DFT results

Formula, Symmetry, System, Theory, Remark, Result
LiAlSiGeO6, "C2, no. 5", -, DFT-PBE, -, electron effective mass 0.47 m_0
WGeSi (100), "Cmcm, no. 63", 9.3 Å thin film, r2SCAN+rVV10, doubtful: it includes the strain energy of another functional's geometry, E_surf 2.34 J m-2